Computed values

[r²SCAN] monoclinic cobalt pyroarsenate in P21/c, #14: formation energy from the elements = -1.27 eV atom⁻¹